{"formula": "rhombohedral In4GaP2As3", "sg": "R3m", "xc": "PBE", "mean atomic volume [Å^3/atom]": 27}
{"formula": "infinite-layer SrCuO2", "xc": "SevenNet-l3i5 (machine-learned potential)", "mean atomic volume [Å^3/atom]": 14}